Calculated properties

rutile TiO₂ with 2 Y_Ti and 1 V_O per 8-f.u. cell, (101) layer lattice-matched by strain to MoO₂, lowest in energy of the arrangements tried, space group P1, parent rutile cell axes, single domain under constant strain at 0 K / DFT-PBEsol (remark: the same calculation in r2SCAN+rVV10 missed its lab check; undoped rutile TiO2 comes out much too soft) / mean zero-frequency dielectric permittivity ε(0): 34.5 / static dielectric constant perpendicular to the film: 41.1 / static dielectric constant along a: 28.9 / b-axis static dielectric constant: 30.1 / static relative permittivity along the c axis: 44.5